rVV10 predicts that a neutral gallium-site vacancy (site 1 of 2) in AlGa₃B₄N₈ (Cm, #8) (32-atom cell, from the pure elements) has a ΔEf of 5.1 eV.

PBEsol gives CoPd2 (C2/m) a polycrystalline longitudinal sound velocity of 5.171 km s⁻¹, a polycrystalline transverse sound velocity of 2.514 km s⁻¹ and a θD from elastic constants of 354.1 K.

r2SCAN+rVV10 gives a neutral indium antisite on the yttrium site (next to 6 In, 3 Pd and 5 Rh) in In₂PdRh₃Y₂ (P3m1, #156) (32-atom cell, from the pure elements) a ΔEf of 1.4 eV.

HSE06 gives Ni₅RuTa₂ (Cmmm, #65) a volume per atom of 12 A^3/atom.

HSE06 predicts that a neutral platinum-site vacancy (next to 8 Pt and 4 Zn) in ZnPt₆Sb (P4/mmm, #123) (32-atom cell, from the pure elements) (remark: doubtful: it includes the strain energy of another functional's geometry) has a ΔEf of 1.8 eV.

PBEsol gives Ag₄VHf₅ (Cmmm, #65) an E_form of 0.0 eV per atom.

vdW-DF2 gives Co₃V (Pm3̄m, #221) a mean density of states in a window of roughly ±0.2 eV centred on EF of 0.801 states/eV per atom and a mean Fermi velocity ⟨vF⟩ of 2.897 10⁵ m/s.

vdW-DF2 predicts that substitutional yttrium on the strontium site in Ca₄Sr₄Ba₅ (P1̄, #2) (1 in 8) has a mean density of states in a window of roughly ±0.4 eV centred on EF of 1.298 states/eV per atom.

PBEsol gives the (101) surface of HfTa4Si3 (I4/mcm) (6.8 Å film) a WF of 4.0 eV.

HSE06 predicts that a neutral Cu vacancy (next to 12 Cu, 1 La and 1 Ni) in LaNiCu11 (P-1) (26-atom cell, from the pure elements) (remark: doubtful: it includes the strain energy of another functional's geometry) has a ΔEf of 0.8 eV.

PBEsol predicts that the (0001) facet of Bi₃Au₂ (P6₃/mmc, #194) (13.3 Å film) has a surface energy γ of 0.6 J m⁻².

r2SCAN predicts that a neutral carbon-site vacancy in Ge₅Si₂C (Pm, #6) (32-atom cell) has a mean radial displacement of the defect's first coordination shell (positive outward) of -0.251 Å and a largest host-atom relaxation distance of 1.726 Å.